1. Cl2SeZn2 (P-3m1, #164): DFT (LDA) lowest zone-center optical phonon frequency (negative if imaginary) 72.28 cm^-1
2. AtS (P-1, #2), constrained to the SeAt lattice: DFT (LDA) (remark: doubtful: it relaxed to a cell whose proportions differ from the given one's by over 8%) lowest zone-center optical phonon frequency (negative if imaginary) -26.42 cm^-1
3. AuNiPt4 (P4/mmm, #123): DFT-PBEsol lowest zone-center optical phonon frequency (negative if imaginary) 55.55 cm^-1
4. ScTi5 (P-62m, #189), constrained to the ScZr5 lattice: DFT-PBEsol lowest zone-center optical phonon frequency (negative if imaginary) -77.65 cm^-1